Simulation summary

Calculations on H interstitial in an amorphous In-Si mixed oxide (In:Si = 5:1 by moles of metal) (In–H configuration (1.85 Å), 2.73 Å between H and the closest O, charge state q = -1) with r2SCAN (remark: a learned potential made the glass; this method's wavenumbers just missed their lab check) yield a highest H vibrational frequency in the harmonic approximation of 1339 cm^-1 and a q_Bader(H) of -0.46 e.